DFT results

Crystal & Symmetry & System & Method & Remark & Result \\
\hline
gaseous InH(OEt)⁺ & - & cation of: ethoxohydridoindium & ωB97M-V//ωB97X-D3(BJ) & - & 2S+1 (ground state) 1 \\
bare (0001) face of cobalt & - & reaction Hf(NMe2)4 → C8H23HfN4* + H* (by C-H scission; Hf(NMe2)4 = tetrakis(dimethylamido)hafnium) at a full inhibitor layer of acetic acid (bound by AcOH → C2H3O2* + ½ H2; 6.8 per nm²), less one molecule per cell,, 1.47 nm² cell, gas at 10 Pa & transition-state theory on rev-vdW-DF2//r2SCAN+rVV10 & not checked against measurements; a product has no bond to the surface, and might desorb; an unconfirmed saddle; with estimated vibrations & log10 of the reverse rate constant in s⁻¹ at 250 °C 7.1 \\
a-In–Ga–Zn–O with cation ratio In:Ga:Zn = 2:2:1 & - & O atom (bonded to 1 In and 2 Ga at 1.85 to 2.11 Å) (the lower in coupling of 2 such), defect-free, quenched sample 5 & r2SCAN meta-GGA & such values missed their lab check; a learned potential made the glass & C_Q (e²qQ/h) of ¹⁷O 4.45 MHz; quadrupolar asymmetry parameter η_Q 0.56 \\
cobalt monosilicide (CoSi) & No. 198 & hydrogen in an interstitial position & r2SCAN meta-GGA & - & ΔV_rel, 216-site supercell 2.6 Å^3; d_min(defect–Co) 1.65 Å; Bader net charge of the hydrogen atom forming the defect -0.28 e \\
an isolated pair of neutral Sn and Hf atoms & - & lowest electronic state found, relative to the separate atoms & scalar-relativistic LDA & not checked against measurements & interaction energy at a separation of 0.9 Å 425.5 eV; interaction energy at a separation of 1 Å 268.0 eV \\
wurtzite AlN alloyed with Sc at 25% of cation sites, with Sc filling contiguous (0001) planes in turn & - & stress-free, Al36Sc12N48 cell, uniform polarization reversal through the layered hexagonal structure & r2SCAN+rVV10 & - & spontaneous polarisation along c, taken as half the switched charge 124.2 μC/cm2; average displacement of the anions with respect to the cations 1.211 Å; path-averaged effective charge of an anion -2.90 e \\
HNMe2 adsorbed on bare α-Al2O3(0001) & - & coverage 0.73 per nm², intact & r2SCAN+rVV10 & - & shortest bond from adsorbate N to surface Al 1.96 Å; largest change in d(C–N) from the free to the adsorbed molecule 0.029 Å; largest change in d(C–H) from the free to the adsorbed molecule -0.011 Å \\
neodymium-doped TiO₂ anatase with interstitial hydrogen (1 Nd in place of Ti and 1 H_int in 8 formula units) & - & lowest arrangement found, stress-free, space group P1, the ideal anatase cell's axes a ≤ b & PBEsol on r2SCAN+rVV10 geometries & this method missed its lab check & ion-clamped dielectric constant in the a direction 6.25; relative permittivity at optical frequencies for E ∥ b 5.88; ε^∞_cc 5.68 \\